Compound, Symmetry, System, Theory, Remark, Result
monoclinic InGaZnO4, P2/m, "V_O-V_Ga, Ga and Zn ordered in rows, charge 0, spin 1/2, on the O site with 2 Ga and 2 Zn at a mean 1.99 Å, about C1 symmetry, nucleus: Zn with 4 O at 1.96 to 1.99 Å, 1.99 Å from the atom with the most spin", DD-PBE0 on HSE06 geometries, the isotropic part lacks core polarization, a_iso(⁶⁷Zn) -16.3 MHz; Zn-67 anisotropic HFCC A_dip (A∥ = A_iso + 2A_dip) -1.28 MHz
Ru2Al3, I4/mmm, "randomly placed interstitial O atoms, 12.0 per 100 lattice sites", DFT (PBEsol), "a cell changed shape, which a film might not allow", "rms displacement u_rms of atoms from their lattice sites 0.24 Å; largest principal strain against the perfect crystal at equal volume (in any cell, uncertain by up to 2 points) 8.2 %; average number of Al neighbors per interstitial atom 3; average number of Ru neighbors per interstitial atom 0.9"
"Sb-doped Si3Ge (P-4m2, 6.25% of Ge sites substituted, 7.5×10²⁰ cm⁻³)", -, "ordered alloy, periodic array of neutral dopants, at the undoped r2SCAN lattice", DFT (r2SCAN), "not checked against measurements; rough, as the carriers share unlike valleys", ⟨Δa/a⟩ expected on full cell relaxation 0.192 %; c-axis strain ε_c for an unconstrained cell 0.289 %; lattice strain perpendicular to the c axis upon cell relaxation 0.144 %; (Δa/a)/N_dopant 2.55 Å³; calculated bandgap variation arising from impurity-induced lattice strain alone 0.006 eV
ZrTe, P-6m2, r2SCAN structure, LAK + Boltzmann transport with a constant relaxation time, "the same calculation in r2SCAN missed its lab check on Hall coefficients for a constant mean free path; its Fermi surface is small, so slight doping could change this greatly; a component's sign depends on the scattering that is assumed", "295 K ordinary Hall coeff. (low field, B along a, − for electrons, + for holes) 437 ×10⁻¹⁰ m³/C; ordinary Hall resistivity per unit field ρ_H/B at 295 K for weak B along c (negative for electron-like conduction) 202 ×10⁻¹⁰ m³/C; ordinary ⟨R_H⟩ (295 K, B → 0, orientation average) 359 ×10⁻¹⁰ m³/C"
AlAs, -, "F_As defect, neutral, F relaxed off the site, like an interstitial beside a vacancy", HSE06 (partly with r2SCAN force constants) + T-matrix and Boltzmann transport, the same calculation in r2SCAN missed its lab check, defect density required to reduce the lattice thermal conductivity by 10% at 300 K 2.4e+18 cm^-3; defect density required to reduce the lattice thermal conductivity by 50% at 300 K 3.1e+19 cm^-3
monoclinic ZrO2, P21/c, "interstitial Al, in the growth that favours it most, with chemical potentials relative to the elements of -0.49 eV for Al", r2SCAN with HSE06 band edges + a polaron self-interaction correction, a lower state may be missing; not checked against measurements, charge-state +2 formation energy (E_F at the VB maximum) -4.71 eV
CsCl-type IrAl(110) roughened by a half-monolayer strip of its own atoms between two straight steps, -, "steps about 12.7 Å apart, 76 Å² surface cell", PBEsol + spin-orbit coupling + Boltzmann transport, the same calculation in r2SCAN missed its lab check on pure metals, "drift-momentum loss fraction 1 − p on electron scattering (specular = 0) 0.394; resistivity increase due to surface scattering times film thickness, per surface, for thick films, averaged over the direction of current flow 17.11 μΩ cm nm; size-effect resistivity increase × thickness for one surface (thick film, J ∥ [001], J ∥ steps) 10.96 μΩ cm nm; thick-film resistivity increase times thickness per surface for current along [1-10], perpendicular to the steps 22.99 μΩ cm nm"
the reaction CoCp(CO)2* → Co(CO)2* + (Cp)* on Co/Si-terminated CoSi2(110), -, -, harmonic transition-state theory on optB88-vdW//rev-vdW-DF2, the same calculation in rev-vdW-DF2 missed its lab check on barriers; it probably has a faster way to split, log10 of the rate constant of the forward reaction in s⁻¹ at 200 °C 10.6; log10 of the rate constant of the forward reaction in s⁻¹ at 300 °C 11.2; log10 of the rate constant of the forward reaction in s⁻¹ at 400 °C 11.6; log10 of the reverse reaction rate per site in s⁻¹ at unit coverages and 300 °C 6.4; log10 of the probability of reaction per surface impingement from the gas at 300 °C 0.0
α-quartz SiO2, P3221, "Re on Si's site, charge -1, spin 2, about C2 symmetry, nucleus: O with 2 Si at 1.60 to 1.62 Å, 4.04 Å from the atom with the most spin, mean of 2 alike", r2SCAN on HSE06 geometries, the ground state is unsure; in a test radical the isotropic part was over 25% off the all-electron value, ¹⁷O Fermi contact term -1.06 MHz; anisotropic ¹⁷O hyperfine coupling constant b (A∥ = a + 2b) -0.24 MHz
D022 Al3Ti, I4/mmm, D022 structure, DFT (r2SCAN), not checked against measurements, Ti s-state weight in the summed PDOS at E_F 1 %; Ti p-orbital share of the PDOS at E_F 1 %; Ti d contribution to the projected density of states at the Fermi level 68 %; Al s-state weight in the summed PDOS at E_F 4 %; Al p-orbital share of the PDOS at E_F 25 %; Al d contribution to the projected density of states at the Fermi level 3 %
aqueous oxidation of the Si-H bond of Si(OSiH3)3-H (a cluster model of silicon's native oxide) by H2O2 with H3O⁺, -, "3 further explicit waters, etchant at 1 mol/L, its parts already together, multistep oxidation", ωB97M-V/C-PCM//B3LYP-D4, this method missed its lab check, "Gibbs free energy of the reactant complex relative to the separated reactants at 25 °C 26.5 kJ/mol; Gibbs free energy of the first transition state (Si-O bond formation and 2 H transfers) relative to the separated reactants at 25 °C 91.5 kJ/mol; Gibbs energy of the addition intermediate at 25 °C measured from the isolated reactants 76.0 kJ/mol; Gibbs energy of the second transition state relative to the separated reactants (H-O forms, Si-H breaks, O-O breaks and 2 H transfers, 25 °C) 123.8 kJ/mol; G_rel of the product complex (25 °C, reference: infinitely separated reactants) -440.6 kJ/mol"
"near-interface trivalent germanium (two Ge back bonds, one O back bond), Al2O3 on Ge(001)", -, "0.8 Å into the Ge from interface 1, the upper (001) face of Ge against Al2O3", hybrid DFT (HSE06), one site in one model; this method failed its lab check on Si and SiC, energy level above the valence band of germanium for a vertical change of charge state from 0 to -1 0.58 eV; E_relax after vertical transition (0 → -1) 0.48 eV; ΔQ (0/-1) 3.5 amu^½ Å
bare monoclinic HfO2(001), -, "etch step *OH + *OH → *O + H2O(g) (H2O forming from OH and a neighbouring OH; once the site has reacted with 2 HBr), 1.06 nm² cell", HSE06-D3(BJ)//r2SCAN+rVV10, "not checked against measurements; the initial surface may have a lower form; the surface is metastable, as it has a lower form", reaction energy including product desorption 1.81 eV
"indium gallium oxide (amorphous, 3 In per 1 Ga)", -, "In atom (bonded to 6 O; to 5 O without the defect; 2.49 Å from the defect) at interstitial H (charge +1; as a hydroxyl; nearest metals In at 2.5 Å, In at 2.7 Å, In at 2.7 Å, In at 2.9 Å and In at 3.0 Å)", DFT (r2SCAN), "not checked against measurements; a learned potential made the glass; includes a lasting rearrangement of the glass; without the cell's charged background, about 0.2 eV higher per unit of positive charge; with the core hole its sign may differ", "In 1s XPS binding energy shift (initial-state approximation) referenced to the mean of all In sites in the defect-free film 0.29 eV; initial-state contribution to the In 1s binding energy shift, referenced to the same atom with no defect present 0.33 eV"
4H-SiC, P63mc, "vacancy of C, 4H polytype, charge -2, on the C site with 4 Si at 1.89 Å, atom: Si with 3 C at 2.14 to 2.16 Å and 3 Si at 2.46 to 2.47 Å, 1.2 Å from the defect", r2SCAN ΔSCF, such values missed their lab check; the frozen core may make Si's shifts 10 to 20% too large, ΔE_B(Si 2p) relative to the same site in the perfect lattice -1.48 eV; Si 2p core-level binding energy shift relative to the average over Si sites in the perfect crystal -1.46 eV; Si 2p initial-state CLS vs. the equivalent site in defect-free bulk -0.93 eV; final-state relaxation contribution to the Si 2p BE shift from the perfect-lattice value at the same site -0.55 eV
bare Mo(110), -, "surface Mo atom (bonded to 10 Mo, and to C and Ga of the adsorbate; 0.1 Å above the adsorbate-free surface's top heavy atom; one of 2 alike) beside the adsorbed product of the step GaMe3 → GaMe2* + Me*, coverage 0.89 per nm²", r2SCAN+rVV10, the product may have lower forms, lower end of the Mo–Mo bond-length range 2.68 Å; longest Mo–Mo bond 3.17 Å; Mo(surface)-C(adsorbate) bond distance 2.31 Å; Mo(surface)-Ga(adsorbate) bond distance 3.13 Å
gas-phase reaction Al(CH3)ClF → Al(CH3)Cl + F, -, -, a collision-limit estimate on r2SCAN-D4//PBE0-D3(BJ) with Lindemann falloff, not checked against measurements, "log₁₀ k_ub (s⁻¹), upper bound at T = 300 °C and p(N2) = 100 Pa -41.6"
amorphous oxide with a metal composition of In:Ga:Zn = 5:1:6, -, "Zn atom (bonded to 4 O; 2.76 Å from the defect) at an O vacancy holding one H (charge +1; as H on metal; the missing O was bonded to 1 In, 1 Ga and 2 Zn; nearest metals Ga at 1.8 Å, Zn at 2.0 Å, In at 2.1 Å, Zn at 2.7 Å and Zn at 3.0 Å)", LAK on r2SCAN geometries, such values missed their lab check; a learned potential made the glass, ⁶⁷Zn NMR quadrupolar coupling parameter C_Q 26.0 MHz
"MFM capacitor at 0 V (ferroelectric: tetragonal P4mm PbTiO3 (001), both electrodes: Pt (001))", -, "16 cation planes thick, ending in TiO2 below and PbO above, fcc Pt strained to fit the film, abrupt single-domain model, polarized away from the top interface", r2SCAN+rVV10, "not checked against measurements; a band edge is near the Fermi level in r2SCAN+rVV10, so carriers may spill into the film", normalized out-of-plane polarization P/P_bulk in the middle of the film 80 %
the reaction WOCl* → WO* + Cl* on W(110), -, -, optB88-vdW//rev-vdW-DF2, this method puts whole depositions too far uphill, reaction energy at infinite separation of the adsorbed species 0.61 eV
gaseous ZnMe(iBu)⁺, -, "doublet, cation of: isobutyl(methyl)zinc", ωB97X-D3(BJ), -, Hirshfeld charge on Zn 0.60 e; Hirshfeld partial charge on the methyl (Me) ligand 0.01 e; Hirshfeld charge on the isobutyl ligand 0.39 e; Hirshfeld spin on Zn 0.10; spin population on the CH₃ ligand from Hirshfeld analysis 0.21; Hirshfeld spin population on the isobutyl ligand 0.69
amorphous oxide with a metal composition of In:Ga:Zn = 5:1:3, -, "O atom (bonded to 3 In and 1 Zn; 3.84 Å from the defect) at interstitial H (charge -1; as a hydroxyl; nearest metals In at 2.4 Å, In at 2.6 Å, In at 2.6 Å, Ga at 2.7 Å and In at 3.0 Å)", LAK on r2SCAN geometries, "such values missed their lab check; a learned potential made the glass; the structure isn't a minimum in HSE06; it may ionize in a larger cell; metals trap two of the electrons, and in HSE06 such forms are almost never as stable as charge +1", electric quadrupole coupling constant C_Q of the O-17 nucleus -1.71 MHz
monoclinic HfO2(010) between Pt(111) electrodes, -, Hf atom (bonded to 6 O at 1.99 to 2.28 Å; 3.2 Å into the monoclinic HfO2(010) from the electrode's outer plane) in a stack, r2SCAN ΔSCF, atoms' shifts narrowly missed their lab check; one small model of the interface; the oxide's binding energies are probably too high, Hf 4f XPS binding energy difference (solid vs. Fermi level minus gas-phase HfF4 vs. vacuum level) -9.69 eV
tetragonal TiAlN2, I41/amd, "Ru_N defect, an ordered alloy", RPBE on r2SCAN geometries, not checked against measurements, "defect formation energy of dissolved Ru, chemical potentials set by bulk Ru and N2 7.96 eV"